Calculated properties

[HSE06@PBE] aphthitalite (NaK3S2O8), neutral S vacancy, 28-atom cell (remark: doubtful): calculated largest gap near E_F = 3.216 eV
[mBJ] Mg2Si2P3As in C2, Te substituting for P (site 2 of 2), 1 in 12: calculated largest gap near E_F = 1.843 eV, calculated energy gap between occupied and unoccupied states = 0.000 eV
[hybrid DFT (HSE06)] Zn2HgPbTe4 in Pmm2, #25, neutral interstitial Te, 32-atom cell: calculated largest gap near E_F = 1.511 eV, calculated energy gap between occupied and unoccupied states = 1.511 eV
[r2SCAN+D3(BJ)-ATM] Al3PSb2 in Pm, #6, As incorporated on the Sb sublattice (site 4 of 4), 1 in 16: calculated largest gap near E_F = 0.980 eV, calculated energy gap between occupied and unoccupied states = 0.980 eV
[DD-RSH-CAM] chalcopyrite silver gallium selenide in I-42d, #122: calculated largest gap near E_F = 1.852 eV, calculated energy gap between occupied and unoccupied states = 1.852 eV [lab value: band gap = 1.8 eV (chalcopyrite, 298 K)]
[DFT (r2SCAN)] HfVO4 in C2/m, N substituting for O (site 1 of 4), 1 in 24: calculated largest gap near E_F = 1.449 eV, calculated energy gap between occupied and unoccupied states = 0.909 eV
[DFT (r2SCAN)] Zn3NaKO4 in Cm, #8, neutral O vacancy (next to 1 Na and 3 Zn), 27-atom cell: calculated largest gap near E_F = 2.204 eV, calculated energy gap between occupied and unoccupied states = 2.204 eV
[HSE06+D3(BJ)] Be13AsTe12 in P1, close pair: calculated largest gap near E_F = 2.188 eV, calculated energy gap between occupied and unoccupied states = 0.000 eV